| compound | space group | theory | volume [Å3/atom] |
|---|---|---|---|
| orthorhombic MgZn$_3$STe$_3$ | Amm2 | r2SCAN | 27.3 |
| rhombohedral TiZrTaSe$_6$ | R3 | rVV10 | 23.8 |
| Li6TaNb4VCo6Al6 | P1 | PBEsol | 13.0 |
| tetragonal ScPt$_5$Sb | P4/mmm | PBEsol | 17.0 |
| monoclinic Sr$_4$FeCo$_3$N$_8$ | Cm | PBEsol | 13.5 |
| orthorhombic MgZnHf$_4$O$_{10}$ | Amm2 | PBEsol | 13.1 |
| orthorhombic TaWO$_4$ | Pmn2$_1$ | PBEsol | 11.3 |
| cubic NiPd$_7$Cu$_4$Sn$_4$ | P$\bar{4}$3m | MACE-MPA-0 (machine-learned potential) | 15.5 |